Computed values

TiAu3Zn (C2/m) was studied in r2SCAN, where its sizes of spin moments (with spin-orbit coupling, Ti) equals 0.99 μB and its net spin moment (with spin-orbit coupling) equals 1.31 μB per formula unit.